Simulation summary

Formula & Symmetry & System & Theory & Remark & Surface energy [J/m²] \\
\hline
Ba$_4$SnP(101) surface & P4/mmm & slab thickness = 9.1 Å & HISS+SOC & doubtful: it includes the strain energy of another functional's geometry & 0.33 \\
ZrInSb$_2$(010) surface & Amm2 & slab thickness = 7.9 Å & DFT-PBEsol & - & 0.92 \\
MgPbSnS3 & P3m1 & (11-20) surface, 4.0 Å film & SCAN+rVV10 & doubtful: it includes the strain energy of another functional's geometry & 0.25 \\
TaNiSi(10$\bar{1}$0) surface & P$\bar{6}$2m & slab thickness = 10.6 Å & DFT-HSE06 & doubtful: it includes the strain energy of another functional's geometry & 2.96 \\